First-principles data

Formula & Theory & Remark & Result \\
\hline
Pd2Si/BeTe (110) Schottky contact & r²SCAN & - & interfacial energy 1.21 J/m² \\
C2/c Pd5B2 (100)/Pa-3 PdAs2 (110) & r2SCAN+rVV10 & - & W_sep 2.35 J/m²; d_min (film–substrate) 2.37 Å; contact potential -0.36 eV \\
CaGe on α-Ga2O3(0001) & r²SCAN & - & interfacial energy -4.35 J/m² \\
Nb6C5/InGaP2 (001) Schottky contact & r²SCAN & - & interfacial energy 0.67 J/m² \\
Cmcm InI (001)/F-43m GaAs (110) & r2SCAN+rVV10 & - & W_sep 0.52 J/m²; d_min (film–substrate) 2.75 Å; interface dipole potential -0.67 eV \\
Pm-3m BaNbO3(100) on R-3m Ba2NF(10-14) & r2SCAN+rVV10 & - & d_min (film–substrate) 1.91 Å; interface dipole potential 1.41 eV \\
P63/mmc InSe(0001) on P42/nmc ZrO2(101) & r2SCAN+rVV10 & - & W_sep 0.29 J/m²; d_min (film–substrate) 3.15 Å; interface dipole potential 0.00 eV \\
Im-3m Ta (110)/C2/c CaGa4O7 (100) stack & r2SCAN+rVV10 with HSE06 band edges & this method failed a lab check: a barrier's change between two metals on one substrate & Schottky barrier Φ_n 0.40 eV; Schottky barrier Φ_p 4.09 eV \\